PBEsol ΔSCF on r2SCAN+rVV10 geometries predicts that an S atom (in F3S, which has no bond to the surface; bonded to 3 F) of reacted SF6 (split into F3S (with no bond to the surface), F (on In), F (on As) and F (on Ga)) on pristine In₀.₅Ga₀.₅As(110) (coverage 0.69 per nm²) (remark: not checked against measurements; the alloy is an ordered stand-in; other products may be lower; less sure, as electrons probably drifted into a level that the hole pulls down; a charge-transfer final state, so the main line may lie higher) has a ΔEB(S 2p3/2) relative to S bound to 6 F in SF₆(g) of -5.56 eV.

r2SCAN+rVV10 gives the reaction Si-O + H2 → Si-H + H-O of one molecule with one Si-O bond in amorphous SiO2 of ordinary density, built by bond switching (at one 1.6 Å bond picked as typical, with the attacked Si bonded to 4 O, and the leaving O to 2 Si at an angle of 147° to the bond, in the product) (remark: the glass is a bond-switching model) a Si···O separation of the attacked centre and the leaving atom of 2.86 Å, a distance between the attacked Si and the attacking H of the molecule of 1.44 Å, a H(attacking)–H(transferred) distance of 2.83 Å and a distance of the transferred hydrogen atom from the leaving oxygen atom of 0.97 Å.

PBEsol ΔSCF on r2SCAN+rVV10 geometries gives a Cl atom (bonded to Ta; Cl-Ta 2.36 Å) of intact adsorbed TaCl5 on bare CoSi2(111), ending in a Si-Co-Si trilayer (coverage 0.91 per nm²) (remark: not checked against measurements; at best metastable, as a reacted form is lower; a charge-transfer final state, so the main line may lie higher) a ΔEB(Cl 2p3/2) + Φ(adsorbate-free surface), relative to the average over 5 Cl bonded to Ta in gaseous TaCl₅ of -2.92 eV.

r2SCAN with semicore states predicts that a Zn atom (bonded to 4 O at 1.92 to 2.09 Å) in non-crystalline In–Ga–Zn oxide with [In]:[Ga]:[Zn] = 1:2:1 (defect-free, quenched sample 7) (remark: such values missed their lab check; a learned potential made the glass) has a C_Q(⁶⁷Zn) of -23.5 MHz.

rev-vdW-DF2//r2SCAN+rVV10 predicts that the reaction Zr(PMe3)* + 4 F* → Zr vacancy + ZrF4(PMe3)(g) at a top Zr atom (originally bonded to 6 F) on ZrF₄ in the amorphous phase (1.39 nm² cell) (remark: not checked against measurements; one site of one small amorphous model) has an energy required for desorption of the etch product of 2.89 eV.

r2SCAN+rVV10 gives an SnS-type monolayer of Pb2STe (Pb and S above, Pb and Te below) (in a form with no polar shift, on the polar form's lattice) (remark: not checked against measurements) an E − E_polar of 78.39 meV per 4-atom cell.

DD-PBE0 on HSE06 geometries gives a Pt-for-Al substitution (PtAl) in wurtzite AlN (space group P6₃mc, #186) (charge +2, spin 1/2, about Cs symmetry, nucleus: N with 3 Al at 1.94 to 1.95 Å and 1 Pt at 1.97 Å, 1.97 Å from the atom with the most spin) an isotropic part of the nitrogen-14 hyperfine tensor of 0.98 MHz, a nitrogen-14 anisotropic hyperfine parameter (A∥ − a)/2 of 4.44 MHz, an e²Qq/h (¹⁴N) of 5.69 MHz and a Voronoi spin population of the atom of 0.075 electrons.

LAK on r2SCAN geometries gives an O atom (bonded to 2 In and 2 Zn; 3.97 Å from the defect) at an O vacancy holding one H (charge -1; as H on metal; the missing O was bonded to 2 Ga and 2 Zn; nearest metals Zn at 1.8 Å, Zn at 2.2 Å, Ga at 2.7 Å, Ga at 3.1 Å and Ga at 3.4 Å) in non-crystalline In–Ga–Zn oxide with [In]:[Ga]:[Zn] = 1:3:6 (remark: such values missed their lab check; a learned potential made the glass; it may ionize in a larger cell; metals trap two of the electrons, and in HSE06 such forms are almost never as stable as charge +1) a ¹⁷O quadrupole coupling C_Q (eQV_zz/h) of 2.26 MHz.

r2SCAN predicts that Iᵢ diffusion in OsAl (space group Pm3̄m, #221) (at rest I takes a site of Al and pushes that atom out, at the highest saddle for diffusion in three dimensions, I next to 3 Os and 6 Al, host Os displaced off the lattice sites) has an I LVM energy (lowest of 3 modes, fixed host) of 24 meV, a second-lowest of the three local vibrational mode energies of I (host atoms fixed) of 26 meV and an energy of the highest of the three local vibrational modes of I in a frozen host lattice of 36 meV.

HSE06 predicts that O vacancy in amorphous In–Ga–Zn–O with a cation ratio In:Ga:Zn of 2:1:2 (mean over sites) (remark: a learned potential made the glass; not checked against measurements; the RPA puts such levels lower in energy; leaves out sites that trap nothing, so probably too deep for the whole film; some of its traps are shallow in r2SCAN, and may ionise in a larger cell) has a trap depth Ec − Et (2+/0) of -0.36 eV.

r2SCAN+rVV10 gives initially clean monoclinic HfO₂(1̄11) with 6.9 O per nm² each replaced by 2 Br (1.31 nm² cell) (remark: a rebuilt layer, which a real surface needn't reach; from a provisional projection) an ICOHP_avg,after of retained Hf–O back bonds for surface Hf coordinated by 2 added Br of -4.72 eV.

HISS predicts that Si on Al's site next to interstitial H in alpha-Al2O3 (space group R-3c) (net spin 0 μB at charge 0 and 1 μB at charge -1) (remark: such values missed their lab check) has a vertical emission energy for radiative capture of an electron by the defect in charge state 0 of 0.29 eV, an E_opt (vertical), electron photoionization to the conduction band from charge -1 of 4.20 eV, a photon energy of vertical emission on hole capture at charge -1, if radiative of 5.25 eV and a vertical hole photoionization energy of the defect in charge state 0 of 9.15 eV.

HSE06 on r2SCAN geometries predicts that a Zn atom (bonded to 4 O; 3.20 Å from the defect) at an O vacancy holding one H (charge -1; as H on metal; the missing O was bonded to 4 Zn; nearest metals Zn at 1.7 Å, Zn at 1.8 Å, Zn at 2.3 Å, Zn at 3.2 Å and Zn at 3.4 Å) in amorphous In-Zn-O with In:Zn = 1:2 (remark: such values missed their lab check; a learned potential made the glass; it may ionize in a larger cell; metals trap two of the electrons, and in HSE06 such forms are almost never as stable as charge +1; includes a lasting rearrangement of the glass) has a C_Q(⁶⁷Zn) of -16.6 MHz.

HSE06-D3(BJ)//r2SCAN+rVV10 gives the etch step (*Ge)(*GeH)2Ge(NH2) + H2O(g) → (*Ge)(*GeH)Ge(NH2)(OH) + *GeH2 (H2O breaking the Ge-Ge chain bond) on Ge(110), with one H on each top Ge atom (1.36 nm² cell) (remark: r2SCAN+rVV10 missed its lab check on barriers) an activation energy Ea with respect to the adsorbed reactant state of 2.37 eV, a transition state energy ETS referenced to the free reactants of 2.02 eV and a backward barrier of 0.92 eV.

r2SCAN+rVV10 with HSE06 band edges gives an O-for-S substitution (OS) in Ge₄SeS₃ (space group P1̄, #2) (an ordered alloy, on the 2i site with 3 Ge neighbours at a mean 2.43 Å, in the growth that favours it most, with chemical potentials relative to the elements of -2.85 eV for O and -0.6 eV for S) (remark: not checked against measurements) an E_form at the VBM (q = 0) of 1.01 eV, an E_form at the VBM (q = -1) of 2.55 eV, an E_form at the VBM (q = -2) of 3.92 eV and a formation energy with the Fermi level at midgap of 1.01 eV.

PBEsol gives the band of the Si-Cl stretch of Cl bonded to Si (mixed with the skeletal bend at Si bonded to Cl, two O and Si; the lower in wavenumber of 2 such; one mode per cell) at the reacting site after the step O-H* + O-Si(SiCl3)Cl2* → (O)2Si(SiCl3)Cl* + HCl (earlier: Si2Cl6 binds at O-H and loses Cl as HCl; SiCl3 = trichlorosilyl) on amorphous InGaZnO₄ surface carrying 6.9 × 10¹⁴ OH/cm² (1.2 nm² cell) (remark: one small patch, and a learned potential made the glass; another conformer than in r2SCAN+rVV10; the product may have lower forms) a mean bond length ⟨r⟩ of the stretching bonds of 2.092 Å.

PBEsol gives VAl₃ (space group I4/mmm, #139) (D022 structure, in shear on (001) along [010], other stresses relaxed) a true shear stress τ at γ = 21% of 16.8 GPa.

LAK on r2SCAN geometries predicts that a Zn atom (bonded to 4 O; 3.83 Å from the defect) at an O vacancy (charge 0; the missing O was bonded to 2 Ga and 2 Zn; nearest metals Ga at 1.5 Å, Zn at 1.5 Å, Ga at 1.9 Å, Zn at 2.9 Å and Ga at 3.5 Å) in amorphous Ga-Zn oxide (Ga:Zn = 1:2) (remark: such values missed their lab check; a learned potential made the glass) has a C_Q(⁶⁷Zn) of 17.0 MHz.

r2SCAN predicts that ScAl (space group Pm3̄m, #221) has a B0 of 81 GPa.

rev-vdW-DF2//r2SCAN+rVV10 gives the reaction 1/2 I2(g) → I(surface) on I-covered Rh(111) at a coverage of 8.0 I atoms/nm², starting from the clean surface (0.75 nm² cell) (remark: r2SCAN+rVV10 missed its lab check; r2SCAN+rVV10's magnetism here may be an artefact) a mean reaction energy between zero coverage and this coverage of -1.44 eV and a mean differential reaction energy over the coverage step from 5.4 per nm² to this coverage of 0.00 eV.

PBEsol gives a 4-atom Ni cluster on the bare, p(2×2)-reconstructed Si(100) surface with buckled dimers (lowest form found, unreacted with the surface) (remark: the same calculation in r2SCAN+rVV10 missed its lab check; may include a change of the surface itself; an atom lies within the surface; the lowest form lies wholly beneath the top layer; rests on an intact structure that is metastable against reacting with the surface; the flat form may be barely stable, or a saddle; the flat form isn't level) an island binding energy per atom with respect to well-separated adatoms (> 0 if bound) of -0.46 eV.

G0W0@ωB97X-D3(BJ)//ωB97X-D3(BJ) gives gaseous NbCl4(OSiMe3) (name: tetrachloro(trimethylsiloxo)niobium) (remark: not checked against measurements) a vertical ionization energy from occupied level 19 (counted from the HOMO, degenerate levels as one) of 24.4 eV, a vertical ionization energy from occupied level 20 (counted from the HOMO, degenerate levels as one) of 25.0 eV and a vertical ionization energy from occupied level 21 (counted from the HOMO, degenerate levels as one) of 30.4 eV.

HISS gives In on P's site in zinc-blende InP (space group F-43m) (net spin 0 μB at charge +4 and 1 μB at charge +3) (remark: one charge is never the lowest (negative U); the carrier changes its orbital on the way; from an extrapolated curve; such barriers missed their lab check, and real ones can be far lower) a classical barrier for electron capture at charge state +4 (configuration-coordinate diagram) of 0.22 eV.

ωB97M-V//ωB97X-D3(BJ) gives dissociative ionization of gaseous Fe(CO)₄(PF₃) to Fe(CO)₄⁺ + PF₃ + 2e⁻ by electron impact (remark: not checked against measurements; far from the other functionals; the double hybrid and the other functionals disagree; a ground state's spin is unsure) a thermochemical threshold Eth(0 K) of 8.36 eV.

r2SCAN-D4//ωB97X-D3(BJ) gives gaseous PMe2(OiPr) (name: isopropoxydimethylphosphine) (remark: not checked against measurements) a vertical ionization energy of 8.20 eV and an adiabatic IE of 7.27 eV.

LAK on r2SCAN geometries predicts that As-doped InSb (F-43m, 4.5×10²⁰ cm⁻³, 3.12% of Sb sites substituted) (periodic array of neutral dopants, at the undoped r2SCAN+rVV10 lattice, no spin-orbit coupling) (remark: not checked against measurements) has a host-band free-carrier density normalised to the dopant density of 0.00.

r2SCAN gives interstitial O next to interstitial O in hexagonal La2O3 (space group P-3m1) (charge -2, at a 6-fold site of O, C1 symmetry, local vibrational mode: the 2nd highest of 6, mostly of atoms other than the defect's O and O) a share of the mode's kinetic energy on an O 2.65 Å from the defect's O, the highest in share of 4 such of 0.32, a share of the mode's kinetic energy on an O 2.65 Å from the defect's O, the 2nd highest in share of 4 such of 0.18, a kinetic energy distribution (KED) fraction of the mode for O at 2.66 Å from the defect O (higher-share atom of 2) of 0.13, a kinetic-energy fraction of the mode on an O neighbour 2.65 Å from the defect's O (3rd largest among 4 such O atoms) of 0.07, a mode localization by kinetic energy fraction on the more weakly participating of 2 O neighbors 2.66 Å from the defect's O of 0.04 and a kinetic energy distribution (KED) fraction of the mode for the defect O nearest La of 0.02.

LAK on r2SCAN geometries predicts that a Ga atom (bonded to 4 O; 3.71 Å from the defect) at an O vacancy holding two H (charge +2; as one H on metal and a hydroxyl; the missing O was bonded to 1 In and 2 Ga; nearest metals Ga at 1.8 Å, Ga at 1.9 Å, In at 2.3 Å, Ga at 3.1 Å and Ga at 3.3 Å) in amorphous In-Ga-O with In:Ga = 1:5 (remark: such values missed their lab check; a learned potential made the glass) has a ⁷¹Ga quadrupole coupling constant (C_Q) of 31.7 MHz.

transition-state theory on PBEsol with r2SCAN+rVV10's prefactor predicts that a single Co adatom on two layers of pseudomorphic Rh on Cu(111) (remark: not checked against measurements; a lower route may have been missed; probably depends on the cell's size; the added element's arrangement is assumed; the prefactor is assumed, and may be tenfold off) has an exchange rate per path with a surface atom at 25 °C of 0.0047 s⁻¹, an exchange rate per path with a surface atom at 100 °C of 4.3 s⁻¹, an exchange rate per path with a surface atom at 250 °C of 10000 s⁻¹ and an exchange rate per path with a surface atom at 400 °C of 790000 s⁻¹.

r2SCAN on HSE06 geometries predicts that a Li-for-Mg substitution neighboring a Li-for-Mg substitution (LiMg–LiMg) in rock-salt MgO (charge 0, spin 1, about D2h symmetry, nucleus: O with 5 Mg at 2.07 to 2.10 Å and 1 Li at 2.12 Å, 3.04 Å from the atom with the most spin, mean of 4 alike) (remark: HSE06, which gave the structure, may spread the hole too far) has an eQV_zz/h at the ¹⁷O nucleus of -0.95 MHz and a Voronoi spin population of the atom of 0.081 electrons.

LAK on r2SCAN geometries predicts that an O atom (bonded to 1 In and 4 Zn at 2.04 to 2.44 Å) in amorphous In-Zn-O with In:Zn = 1:5 (defect-free, quenched sample 3) (remark: such values missed their lab check; a learned potential made the glass) has a ¹⁷O quadrupole coupling C_Q (eQV_zz/h) of -3.81 MHz.

harmonic transition-state theory on r2SCAN+rVV10//rev-vdW-DF2 gives the reaction Ru(CH2CHCHCH2)(PhEt)* + O* → Ru(PhEt)* + CH2CHCHCH2O* on Ru(10-15) (PhEt: ethylbenzene) (remark: the same calculation in rev-vdW-DF2 missed its lab check on barriers; an adsorbate's ring lies on the surface, and has nearly left its metal; only an estimate, as no saddle converged) a log₁₀(k_−1/s⁻¹), reverse step, per site with θ = 1 for each reacting adsorbate, T = 300 °C of -2.9.